{"compound": "FeCoB2", "space_group": "Pmn21, no. 31", "system": "(100) facet, 9.0 Å thick film", "method": "DFT (PBE)", "net moment [μB/atom]": 0.3}
{"compound": "ordered Sn0.25Ge0.25Si0.5O2", "space_group": "P1, no. 1", "method": "DFT (PBEsol)", "remark": "doubtful", "hole mass (harmonic mean over directions) [m_e]": 3.339}
{"compound": "K2MnPI", "space_group": "Ima2, no. 46", "method": "DFT (PBE)", "remark": "not the ground state", "lattice constant a [Å]": 6.696, "lattice constant b [Å]": 7.611, "lattice constant c [Å]": 13.53}
{"compound": "iron platinum", "system": "slab model of the (110) surface, roughly 8 Å in thickness, outermost Fe sites occupied by Ni", "method": "DFT (PBE)", "work function [eV]": 5.0}
{"compound": "ordered Hf0.2Zr0.4Ti0.4N", "space_group": "R3m, no. 160", "method": "DFT (PBEsol)", "energy of formation [eV/atom]": -1.9}
{"compound": "BeZnO2", "space_group": "P3m1, no. 156", "system": "(11-20) facet, 7.4 Å thick film", "method": "DFT-LDA", "remark": "doubtful: it includes the strain energy of another functional's geometry", "surface energy [J/m2]": 1.0}
{"compound": "2H-SiC", "space_group": "P63mc", "method": "PET-OMAD-S (machine-learned potential)", "energy of formation [eV/atom]": -0.3, "observed": "SiC (phase not stated): formation enthalpy = -65.3 kJ/mol (298 K)"}
{"compound": "In2AlP3", "space_group": "P1", "method": "GFN1-xTB (tight binding)", "volume [Å³/atom]": 25}
{"compound": "trisodium bismuthide", "space_group": "Fm-3m, no. 225", "system": "germanium substituting for bismuth, site fraction 1/8", "method": "DFT (r2SCAN)", "remark": "doubtful: it includes the strain energy of another functional's geometry", "substitution energy [eV]": 2.0}
{"compound": "ordered MgI1.75Br0.25", "space_group": "P3m1, no. 156", "method": "PBE+D3(BJ)", "bulk modulus [GPa]": 18}
{"compound": "TaNb2Cr3N6", "space_group": "P31m, no. 157", "method": "SCAN", "remark": "doubtful: it includes the strain energy of another functional's geometry", "energy of formation [eV/atom]": -0.7}
{"compound": "WMoC2", "space_group": "Pmm2", "method": "DFT-LDA", "density of states within about 0.4 eV of the Fermi level [states/eV per atom]": 0.193}
{"compound": "antifluorite dilithium telluride", "system": "(311) facet, 11.8 Å thick film", "method": "DFT (PBE)", "electron affinity [eV]": 2.4}
{"compound": "Nb3RuN4", "space_group": "P3m1, no. 156", "system": "tin substituting for niobium (site 1 of 3), 16.7% Sn doping, -0.75% biaxial strain in the (0001) plane", "method": "PW91", "density of states within about 0.4 eV of the Fermi level [states/eV per atom]": 0.455}
{"compound": "tr3-calcium disilicide", "system": "(10-11) facet, 19.4 Å thick film", "method": "DFT (PBEsol)", "mean distance to the nearest neighbour [Å]": 2.589, "distance between the film's outermost nuclei [Å]": 17.00, "shortest distance between two atoms [Å]": 2.352}
{"compound": "TiSiN2O", "space_group": "Cc, no. 9", "system": "neutral silicon-on-titanium antisite defect, supercell of 40 atoms", "method": "PBE0", "theoretical widest gap near the Fermi level [eV]": 4.532, "theoretical gap between filled and empty levels [eV]": 4.532}